Computed values

Na12Nb4O17 (Cm) was studied in r2SCAN, where its EST (hole) equals 1.44 eV and its depth of the in-gap state of the self-trapped hole equals 2.91 eV.